Calculated properties

When the band of the Ge-Si stretch of SiH3 bonded to Ge (mixed with the motion of the slab's own bonds; one mode per cell) at the reacting site after the step Si2H6(g) → SiH3* + SiH3* (at the two atoms of one dimer (bare Si and bare Ge)) on Si(001)-2×1 with all other surface sites capped by H (simulation cell of 2.4 nm²) is calculated with GGA-PBEsol (remark: the product may have lower forms), the ν̃_harm is 344 cm⁻¹.
When the band of the bend of OH bonded to Si (mixed with the motion of the slab's own bonds; Si-O stretch of OH bonded to Si; the 3rd highest in wavenumber of 4 such; one mode per cell) at the reacting site before the step O-H* + SiMe2(NMe2)2 → O-SiMe(NMe2)2* + CH4 on amorphous SiO$_2$ with a surface OH density of 4.1 nm⁻² (simulation cell of 1.5 nm²) is calculated with r²SCAN+rVV10 (remark: such values missed their lab check in r2SCAN+rVV10; one small patch, and a learned potential made the glass; less sure, as it couples to atoms that were held), the ν̃_harm is 870 cm⁻¹.